We ran r²SCAN ΔSCF on r²SCAN+rVV10 geometries on a surface Ga atom (bonded to 4 O; level with the adsorbate-free surface's top heavy atom; one of 2 alike) beside intact adsorbed HCOOH on bare β-Ga2O3(010) (coverage 0.73 per nm²) (remark: its lab check passed, but had no case like this; the surface is metastable, as it has a lower form; at best metastable, as a reacted form is lower; a bond of the surface opens) and found that its core-level Ga 2p3/2 binding-energy shift (relative to the substrate's own line) is 0.08 eV, its initial-state part of the Ga 2p3/2 shift (relative to the substrate's own line) is 0.01 eV and its final-state (screening) part of the Ga 2p3/2 shift (relative to the substrate's own line) is 0.07 eV.

When a Ga atom (in C2H6GaO; bonded to O and C, and to 2 O of the surface) of the adsorbed product of the step O-GaEt2* + H2O → O-GaEt(OH)* + C2H6 (earlier: GaEt3 binds at O-H and loses Et as C2H6) on hydroxylated rutile SnO2(110) with 4.7 terminal and 4.7 bridging OH per nm² (adsorbed at an areal density of 0.78/nm²) is calculated with HSE06 ΔSCF on r²SCAN+rVV10 geometries (remark: not checked against measurements; the product may have lower forms), the core-level Ga 2p3/2 binding-energy shift (relative to Ga bonded to 3 C in gaseous GaEt3) is 0.03 eV.

We ran RPBE ΔSCF on r²SCAN+rVV10 geometries on a Ga atom (in C2H5Ga; bonded to C, and to 3 Pd of the surface) of reacted GaEt3 (split into C2H5Ga (on Pd) and 2 × C2H5 (on Pd)) on bare Pd(111) (coverage 0.95 per nm²) (remark: not checked against measurements; other products may be lower) and found that its core-level Ga 2p3/2 binding-energy shift (relative to Ga bonded to 3 C in gaseous GaEt3, after adding the adsorbate-free surface's work function) is -1.32 eV.

When a Ga atom (bonded to 3 C, and to O of the surface) of intact adsorbed GaMe3 on amorphous Si2N2O with surface densities of 1.7 NH2, 3.4 OH and 3.4 NH per nm² (adsorbed at an areal density of 0.85/nm²) is calculated with r²SCAN ΔSCF on r²SCAN+rVV10 geometries (remark: not checked against measurements; one small patch, and a learned potential made the glass; the surface is metastable, as it has a lower form), the core-level Ga 2p3/2 binding-energy shift (relative to Ga bonded to 3 C in gaseous GaMe3) is -1.87 eV, the initial-state part of the Ga 2p3/2 shift (relative to Ga bonded to 3 C in gaseous GaMe3) is -0.86 eV and the final-state (screening) part of the Ga 2p3/2 shift (relative to Ga bonded to 3 C in gaseous GaMe3) is -1.01 eV.

When a surface Ga atom (bonded to 3 N, and to I of the adsorbate; level with the adsorbate-free surface's top heavy atom) beside reacted SiH2I2 (split into H2ISi (on Ga and N) and I (on Ga)) on clean GaN(10-10) (adsorbed at an areal density of 1.01/nm²) is calculated with HSE06 ΔSCF on r²SCAN+rVV10 geometries (remark: its lab check passed, but had no case like this; other products may be lower), the core-level Ga 2p3/2 binding-energy shift (relative to the substrate's own line) is 0.93 eV.

We ran HSE06 ΔSCF on r²SCAN+rVV10 geometries on a surface Ga atom (bonded to 3 O, and to N of the adsorbate; 2.6 Å below the adsorbate-free surface's top heavy atom) beside the adsorbed product of the step Hf(NMe2)3* → Hf(NMe2)2* + NMe2* (earlier: Hf(NMe2)4 dissociates at its bond to NMe2) on bare amorphous InGaZnO4 (coverage 0.86 per nm²) (remark: its lab check passed, but had no case like this; one small patch, and a learned potential made the glass; the product may have lower forms) and found that its core-level Ga 2p3/2 binding-energy shift (relative to the substrate's own line) is 0.25 eV.

When a Ga atom (in a molecule with no bond to the surface; bonded to 3 C) of intact adsorbed GaEt3 on bare CoSi2(111), ending in a Si-Co-Si trilayer (coverage 0.91 per nm²) is calculated with r²SCAN ΔSCF on r²SCAN+rVV10 geometries (remark: not checked against measurements; at best metastable, as a reacted form is lower; a charge-transfer final state, so the main line may lie higher), the core-level Ga 2p3/2 binding-energy shift (relative to Ga bonded to 3 C in gaseous GaEt3, after adding the adsorbate-free surface's work function) is -2.43 eV and the final-state (screening) part of the Ga 2p3/2 shift (relative to Ga bonded to 3 C in gaseous GaEt3, after adding the adsorbate-free surface's work function) is -2.53 eV.

When a surface Ga atom (bonded to 3 As, and to O of the adsorbate; 0.5 Å below the adsorbate-free surface's top heavy atom) beside intact adsorbed iPrOH on bare GaAs(110) (coverage 0.74 per nm²) is calculated with PBEsol ΔSCF on r²SCAN+rVV10 geometries (remark: its lab check passed, but had no case like this), the core-level Ga 2p3/2 binding-energy shift (relative to the substrate's own line) is 0.16 eV.

We ran r²SCAN ΔSCF on r²SCAN+rVV10 geometries on a surface Ga atom (bonded to 3 As, and to S of the adsorbate; 0.6 Å below the adsorbate-free surface's top heavy atom) beside intact adsorbed EtSH on clean In0.5Ga0.5As(110) (adsorbed at an areal density of 0.69/nm²) (remark: its lab check passed, but had no case like this; the alloy is an ordered stand-in) and found that its core-level Ga 2p3/2 binding-energy shift (relative to the substrate's own line) is 0.06 eV, its initial-state part of the Ga 2p3/2 shift (relative to the substrate's own line) is -0.16 eV and its final-state (screening) part of the Ga 2p3/2 shift (relative to the substrate's own line) is 0.22 eV.